DFT-r2SCAN run on monoclinic La3Pt2Ga4 (C2/m) finished: plasma frequency = 2.67 eV, rms Fermi velocity = 4.19 ×10⁵ m/s, resistivity times mean free path = 31.3 ×10⁻¹⁶ Ω m², lowest plasma frequency = 1.85 eV, highest plasma frequency = 3.53 eV, resistivity times mean free path along best axis = 19.3 ×10⁻¹⁶ Ω m²
DFT-r2SCAN run on rhombohedral BaNi2Zn (R-3m) finished: plasma frequency = 4.66 eV, rms Fermi velocity = 5.22 ×10⁵ m/s, resistivity times mean free path = 12.3 ×10⁻¹⁶ Ω m², lowest plasma frequency = 2.53 eV, highest plasma frequency = 5.42 eV, resistivity times mean free path along best axis = 9.26 ×10⁻¹⁶ Ω m²
DFT-r2SCAN run on orthorhombic Ba3Mg9Zn2 (Immm) finished: plasma frequency = 3.09 eV, rms Fermi velocity = 4.29 ×10⁵ m/s, resistivity times mean free path = 23.9 ×10⁻¹⁶ Ω m², lowest plasma frequency = 2.90 eV, highest plasma frequency = 3.36 eV, resistivity times mean free path along best axis = 21.1 ×10⁻¹⁶ Ω m²
DFT-r2SCAN run on triclinic Y3Fe2Ir4 (P-1) finished: plasma frequency = 2.51 eV, rms Fermi velocity = 2.68 ×10⁵ m/s, resistivity times mean free path = 23.1 ×10⁻¹⁶ Ω m², lowest plasma frequency = 2.06 eV, highest plasma frequency = 2.87 eV, resistivity times mean free path along best axis = 19.1 ×10⁻¹⁶ Ω m²
DFT-r2SCAN run on tetragonal ZrCu4Ge2 (P42/mnm) finished: plasma frequency = 3.86 eV, rms Fermi velocity = 4.84 ×10⁵ m/s, resistivity times mean free path = 17.2 ×10⁻¹⁶ Ω m², lowest plasma frequency = 3.76 eV, highest plasma frequency = 4.06 eV, resistivity times mean free path along best axis = 16.5 ×10⁻¹⁶ Ω m²
r2SCAN+rVV10 run on monoclinic RuCuSb6 (C2/m) finished: plasma frequency = 2.16 eV, rms Fermi velocity = 3.44 ×10⁵ m/s, resistivity times mean free path = 40.7 ×10⁻¹⁶ Ω m², lowest plasma frequency = 1.79 eV, highest plasma frequency = 2.58 eV, resistivity times mean free path along best axis = 30.0 ×10⁻¹⁶ Ω m²
DFT-r2SCAN run on trigonal Ta3V8Au (P3m1) finished: plasma frequency = 2.40 eV, rms Fermi velocity = 1.93 ×10⁵ m/s, resistivity times mean free path = 18.2 ×10⁻¹⁶ Ω m², lowest plasma frequency = 1.08 eV, highest plasma frequency = 2.83 eV, resistivity times mean free path along best axis = 13.4 ×10⁻¹⁶ Ω m²
DFT-r2SCAN run on orthorhombic Ba2Rh3 (Cmce) finished: plasma frequency = 2.95 eV, rms Fermi velocity = 4.03 ×10⁵ m/s, resistivity times mean free path = 24.8 ×10⁻¹⁶ Ω m², lowest plasma frequency = 0.98 eV, highest plasma frequency = 4.30 eV, resistivity times mean free path along best axis = 12.5 ×10⁻¹⁶ Ω m²
DFT-r2SCAN run on tetragonal FeNi (I41/amd) finished: plasma frequency = 6.84 eV, rms Fermi velocity = 4.75 ×10⁵ m/s, resistivity times mean free path = 8.14 ×10⁻¹⁶ Ω m², lowest plasma frequency = 6.82 eV, highest plasma frequency = 6.89 eV, resistivity times mean free path along best axis = 7.51 ×10⁻¹⁶ Ω m²
DFT-r2SCAN run on hexagonal Co6Si2B (P-62m) finished: plasma frequency = 2.17 eV, rms Fermi velocity = 1.91 ×10⁵ m/s, resistivity times mean free path = 21.6 ×10⁻¹⁶ Ω m², lowest plasma frequency = 0.81 eV, highest plasma frequency = 3.58 eV, resistivity times mean free path along best axis = 8.31 ×10⁻¹⁶ Ω m²
DFT-r2SCAN run on Au4InP10 (R3m) finished: plasma frequency = 2.08 eV, rms Fermi velocity = 3.19 ×10⁵ m/s, resistivity times mean free path = 38.1 ×10⁻¹⁶ Ω m², lowest plasma frequency = 1.26 eV, highest plasma frequency = 2.39 eV, resistivity times mean free path along best axis = 29.4 ×10⁻¹⁶ Ω m²
DFT-r2SCAN run on cubic Pd3Sn2S2 (I213) finished: plasma frequency = 2.07 eV, rms Fermi velocity = 2.95 ×10⁵ m/s, resistivity times mean free path = 38.0 ×10⁻¹⁶ Ω m²
r2SCAN+rVV10 run on orthorhombic La3AlSe2 (Immm) finished: plasma frequency = 2.33 eV, rms Fermi velocity = 4.25 ×10⁵ m/s, resistivity times mean free path = 40.8 ×10⁻¹⁶ Ω m², lowest plasma frequency = 2.08 eV, highest plasma frequency = 2.44 eV, resistivity times mean free path along best axis = 33.4 ×10⁻¹⁶ Ω m²
DFT-r2SCAN run on orthorhombic La2Zn5Ge3 (Ibam) finished: plasma frequency = 2.93 eV, rms Fermi velocity = 5.09 ×10⁵ m/s, resistivity times mean free path = 31.7 ×10⁻¹⁶ Ω m², lowest plasma frequency = 2.33 eV, highest plasma frequency = 3.61 eV, resistivity times mean free path along best axis = 22.7 ×10⁻¹⁶ Ω m²
DFT-r2SCAN run on hexagonal Sc3IrZn3Ge2 (P-62m) finished: plasma frequency = 3.13 eV, rms Fermi velocity = 3.65 ×10⁵ m/s, resistivity times mean free path = 20.2 ×10⁻¹⁶ Ω m², lowest plasma frequency = 3.10 eV, highest plasma frequency = 3.18 eV, resistivity times mean free path along best axis = 19.8 ×10⁻¹⁶ Ω m²
DFT-r2SCAN run on trigonal SrLaNi2P2 (P-3m1) finished: plasma frequency = 3.57 eV, rms Fermi velocity = 5.42 ×10⁵ m/s, resistivity times mean free path = 21.6 ×10⁻¹⁶ Ω m², lowest plasma frequency = 0.82 eV, highest plasma frequency = 4.33 eV, resistivity times mean free path along best axis = 14.8 ×10⁻¹⁶ Ω m²